DFT results

1. Al₄Sb₃P (P4̄3m, #215): WC max. Γ phonon freq. (computed cell) 366.7 cm⁻¹
2. Al₂Sc₂BiLa₃O₁₂ (P4̄, #81): SevenNet-0 (machine-learned potential) max. Γ phonon freq. (computed cell) 710.1 cm⁻¹
3. Cd₄Se₃S (P4̄3m, #215): MACE-MPA-0 (machine-learned potential) max. Γ phonon freq. (computed cell) 229.3 cm⁻¹, energy of mixing ΔE_mix (reference states: CdSe and CdS, both in space group F4̄3m) 3.127 meV per atom
4. CaAu2O4 (I41/a): MACE-MPA-0 (machine-learned potential) max. Γ phonon freq. (computed cell) 563.6 cm⁻¹
5. Na2Li2AgCl3Br2 (Imm2): PET-MAD-S 1.6 (machine-learned potential) max. Γ phonon freq. (computed cell) 302.2 cm⁻¹
6. AlMgSi₄ (P2/m, #10): GGA-PBEsol max. Γ phonon freq. (computed cell) 442.8 cm⁻¹
7. Pb4SnSeTeS3 (Imm2): PET-MAD-S 1.6 (machine-learned potential) max. Γ phonon freq. (computed cell) 216.2 cm⁻¹
8. zinc-blende indium mononitride: BLYP max. Γ phonon freq. (computed cell) 515.4 cm⁻¹
9. Ti₂ZrHfO₈ (Pm, #6): GGA-PBEsol max. Γ phonon freq. (computed cell) 982.9 cm⁻¹, energy of mixing ΔE_mix (reference states: ZrTiO₄ and HfTiO₄, both in space group P21/m) 0.102 meV per atom
10. TiZr₂Se₆, two-dimensional (2D) nanosheet: GFN1-xTB (tight binding) max. Γ phonon freq. (computed cell) 237.4 cm⁻¹
11. Bi₅Si₃ (Pm3̄m, #221): GGA-PBEsol max. Γ phonon freq. (computed cell) 133.8 cm⁻¹
12. Hg2TeSe (P-4m2): PBE+D3(BJ) max. Γ phonon freq. (computed cell) 158.3 cm⁻¹